Computed values

formula; symmetry; system; functional; result
Co; Fm-3m; Ti-O pair (Ti on Co's site and interstitial O), 108-site supercell, 1.89 Å apart, sharing 4 host neighbours, O beside 5 Co; r²SCAN; "relaxation volume difference ΔΩ_rel (pair minus sum of isolated defects) -0.6 Å³; maximum host-atom displacement 0.19 angstrom; net Bader charge of titanium 1.41 e; shortest titanium-cobalt distance 2.48 angstrom; distance of the titanium atom from its nominal lattice position 0.14 angstrom; net Bader charge of oxygen -1.20 e"
CuAl2 (copper dialuminide); I4/mcm; interstitial F paired with Mn substituting for Cu, θ-type cell of 96 sites, r = 4.24 Å, zero common host neighbours, 2 Al around F; r²SCAN; "relaxation volume difference ΔΩ_rel (pair minus sum of isolated defects) 2.3 Å³; maximum host-atom displacement 0.51 angstrom; shortest manganese-copper distance 2.41 angstrom; distance of the manganese atom from its nominal lattice position 0.02 angstrom; shortest fluorine-aluminum distance 1.82 angstrom"